Mn2Cu3Ga (space group R-3m), (10-11) face by r²SCAN → γ_surf 1.79 J/m²
ScGa2CrSe6 (space group Cm) by r2SCAN+rVV10 → heat of formation -1.04 eV/atom
Mn6AlGe (space group P4/mmm), (113) surface by r²SCAN → workfunction 4.37 eV
LiFeAsO4 (space group I-4) by r2SCAN+U → cell volume per atom 13.2 Å³/atom
PdZrF8 (space group Cm) by r2SCAN+rVV10 → cell volume per atom 12.1 Å³/atom
BaPbZr2O6 (space group R3) by r²SCAN → heat of formation -3.15 eV/atom
Na2Se2O7 (space group Fdd2) by HSE06 → heat of formation -1.06 eV/atom [observed: Na2Se2O7 (phase not stated): formation enthalpy -1327.1 kJ/mol (single crystal, 298.15 K, from reaction with lead nitrate solution, solution calorimetry)]
IrSiO4 (space group Cmmm) by r²SCAN → heat of formation -1.87 eV/atom
Mg2TiNbO5N (space group P1), (011) face by r²SCAN → γ_surf 1.37 J/m²
FeThN2 (space group P4/mmm), (102) face by r²SCAN → γ_surf 1.77 J/m²
Y2TaO5 (space group Pnma) by r²SCAN → total magnetic moment per atom 0.00 μB/atom
Ag2MgO2 (space group Ibam) by r²SCAN → heat of formation -1.13 eV/atom